Computed values

formula  symmetry  system  method  ∫(ρ↑ − ρ↓) dV over the atom's Voronoi cell [electrons]
monoclinic hafnium oxide  -  Y_Hf–Nb_Hf, charge -1, spin 1/2, about C1 symmetry, nucleus: Hf with 7 O at 2.04 to 2.24 Å, 3.4 Å from the atom with the most spin  PBEsol on HSE06 geometries  0.010
3C-SiC  F-43m  Ni on Si's site, 3C polytype, charge +1, spin 1/2, about C3v symmetry, nucleus: Si with 4 C at 1.88 to 1.89 Å, 3.07 Å from the atom with the most spin, mean of 3 alike  PBEsol on HSE06 geometries  0.009